* AlGaSb$_2$(001) covered by Cu: DFT-r2SCAN interface energy per unit area 0.83 J m⁻²
* C$_6$H$_{18}$O$_6$OsP$_3$S$_6$ in #15: r2SCAN+rVV10 main component V$_{zz}$ of the EFG tensor at Os -29.9 ×10²¹ V/m², asymmetry parameter of the electric field gradient at Os 0.07, Os NQCC (absolute value) 621 MHz, highest NQR transition frequency for Os 311 MHz
* Ba$_2$Ca$_2$BiPO in #107: HSE06 + SOC S$_{undoped}$(300 K) -25 uV/K
* Ba2IrN in I-42d: r2SCAN+rVV10 Ir NQCC (absolute value) 1119 MHz, highest NQR transition frequency for Ir 560 MHz
* Zr$_3$C in #166: DFT-r2SCAN density of states at the Fermi level 0.62 per eV per atom, band-structure Sommerfeld coefficient γ$_{band}$ 5.80 mJ/(mol K²)
* La$_3$AuC in #12: DFT-r2SCAN main component V$_{zz}$ of the EFG tensor at Au -24.3 ×10²¹ V/m², asymmetry parameter of the electric field gradient at Au 0.23, Au NQCC (absolute value) 322 MHz, highest NQR transition frequency for Au 162 MHz, asymmetry parameter of the electric field gradient at C 0.07
* Pb$_2$ZrTiO$_6$(110) [perovskite (100)]/LaOF(001) heterojunction: r2SCAN+rVV10 with HSE06 band edges electron barrier from the substrate into the film -3.14 eV
* Na$_{14}$Cd$_2$O$_9$ in #147, Li-on-Cd substitution, optimal growth conditions for forming the defect: r2SCAN with HSE06 band edges (remark: further charges may be stable) formation energy ΔE$_f$ with the Fermi level at the center of the bandgap 0.72 eV
* Bi2Te2Se on WSi2N4: HSE06 with a spin-orbit shift theoretical band gap of the bottom layer 2.730 eV, theoretical band gap of the top layer 0.506 eV
* AlVO4 in P-1, Mo on V's site, site 2i at 0.48 0.2 0.38, in the growth that favours it most: r2SCAN with HSE06 band edges (remark: further charges may be stable) ΔE$_f$(q = +1) with the Fermi energy at the VBM -2.55 eV
* IrSbS in #29: DFT-r2SCAN (remark: signs depend on the cell's orientation) d33 coefficient for second-harmonic generation -1.74 pm/V
* AgRhS2 in P21/m: HSE06 + SOC undoped thermopower S at 900 K with relaxation time inversely proportional to the DOS -899 uV/K
* LaMoO$_4$Br in #7: DFT-r2SCAN m$_{pol}$ (holes) 4.3 mₑ
* SrZrSe$_3$ (strontium zirconium selenide) in #62: HSE06 + SOC S$_{undoped}$(300 K) 167 uV/K
* Li$_2$B$_2$S$_5$ in #63, calculated at 300 K: DFT-r2SCAN off-diagonal contribution to lattice thermal conductivity in percent 8
* TiAuZn$_4$ in #191: DFT-r2SCAN main component V$_{zz}$ of the EFG tensor at Au -21.0 ×10²¹ V/m², asymmetry parameter of the electric field gradient at Au 0.01
* La2RhAl4Ge2 in I4/mmm: DFT-r2SCAN volume per atom 20.8 Å^3/atom
* calcite-type FeBO3 in R-3c: r2SCAN + SOC orbital moment of Fe for c-axis magnetisation 0.016 μ_B, orbital contribution to the Fe magnetic moment with spins oriented along the a axis 0.016 μ_B
* Rb6I2Cl3 in C2/m: DFT-HSE06 theoretical bandgap energy 0.60 eV
* As$_2$TeSe$_2$ in #12, Te vacancy: r2SCAN+rVV10 with HSE06 band edges (remark: further charges may be stable; From another starting structure this defect rearranged the whole cell, so a lower form exists, its energies are upper limits, and its levels may be wrong. But that is only a suspicion, since that run was in the first supercell, whose crystal had moved, and may have been on another site) (+2/0) charge transition level above the VBM 0.44 eV, (+2/0) charge transition level below the CBM 0.56 eV
* YAuGe in #189, Mössbauer signal from 197Au nuclei: DFT-r2SCAN Au quadrupole splitting -1.07 mm/s, main component V$_{zz}$ of the EFG tensor at Au -9.57 ×10²¹ V/m², asymmetry parameter of the electric field gradient at Au 0.56
* Ba$_4$PtI$_4$ in #12: r2SCAN+rVV10 theoretical bandgap energy 0.19 eV
* Ca3Al2 in P42/mnm: DFT-r2SCAN net magnetization 0.00 μ_B/atom
* BaPTe3 in P21/c, Ba and Te on each other's sites, charge: 0: r2SCAN+rVV10 (remark: ends as another defect, in which an exchanged atom lies far from the site that it was given) energy required to interchange two atoms on nearby lattice sites 2.55 eV